crystal	space group	case	method	IP [eV]
Ga2PSe	No. 164	(0001) surface plane	r2SCAN+rVV10	5.28
Ba2Sr(BO3)2	No. 15	(20-1) surface plane	r²SCAN	4.33